Computed values

r2SCAN meta-GGA predicts that Sr2Ir [Fm-3m, No. 225] has a colour CIELAB (L*) of 66, a colour CIELAB (a*) of 19, a colour CIELAB (b*) of -5 and a colour CIELAB (C*) of 19.
r2SCAN meta-GGA gives Pd4SiP [Pnma, No. 62] a colour CIELAB (L*) of 77, a colour CIELAB (a*) of 0.00, a colour CIELAB (b*) of 1 and a colour CIELAB (C*) of 1.
r2SCAN meta-GGA predicts that ZrIrIn [Pnma, No. 62] has a colour CIELAB (L*) of 76, a colour CIELAB (a*) of 3, a colour CIELAB (b*) of -2 and a colour CIELAB (C*) of 3.
r2SCAN meta-GGA predicts that YMgAg4 [C2/m, No. 12] has a colour CIELAB (L*) of 79, a colour CIELAB (a*) of 3, a colour CIELAB (b*) of 4 and a colour CIELAB (C*) of 5.